Simulation summary

Task: estimate the PET-OMat-S (machine-learned potential) result for Pd2GeSi [P2_1/m].
Answer: volume 15.9 Å³ per atom

Task: estimate the DFT-PBEsol result for the (11-20) facet of CuPt-type InGaAs2 (10.4 Å thick).
Answer: mean distance to the nearest neighbour 2.486 Å, distance between the film's outermost nuclei 9.059 Å and shortest distance between two atoms 2.428 Å

Task: estimate the DFT-PBE result for the (10-10) facet of CuPt-type PtAg (5.7 Å thick).
Answer: work function 4.92 eV

Task: estimate the r2SCAN+rVV10 result for a substitutional C impurity at the N site in Li2MnN2 [P-3m1] (dopant: C, 6.25%).
Answer: net spin moment of the cell 23 μB and largest spin moment on one atom 2.969 μB

Task: estimate the DFT (LDA) result for the (010) facet of AlH3 [Pnnm] (11.1 Å thick).
Answer: electron affinity 3.71 eV

Task: estimate the DFT-PBE result for neutral antisite Sb on the As sublattice in InGa3As2Sb2 [Amm2] (32-atom simulation cell).
Answer: mean outward shift of the defect site's first shell of neighbours 0.126 Å and largest shift of a host atom 0.135 Å

Task: estimate the PBE0@PBE result for the (11-20) facet of ZnSiN2 [P3m1] (6.1 Å thick).
Answer: calculated band gap 3.40 eV

Q: What does DFT-PBE give for HfTiZr2O8 [P-1]?
A: The volume is 12.3 Å³ per atom.

Q: What does DFT (r2SCAN) give for Ge2S3Se [P1]?
A: The mean electronic relative permittivity is 5.603 and the long-wavelength refractive index (mean over directions) is 2.367.

Q: What does PET-OMat-S (machine-learned potential) give for Ru3Ni [Pmmm] (remark: without LO-TO splitting)?
A: The top optical phonon is 225 cm⁻¹.

Q: What does PW91 give for the (11-20) facet of MnPdTe2 [P-3m1] (8.3 Å thick) (remark: doubtful: it includes the strain energy of another functional's geometry)?
A: The surface energy is 0.43 J/m².

When CdTe (phase not stated) is measured, the ionisation energy is 5.78 eV (p-type, quoted as hole affinity).
Q: What does HSE06@PBE give for the (10-10) surface of wurtzite CdTe [P63mc] (7.9 Å film)?
A: The ionization potential is 5.69 eV.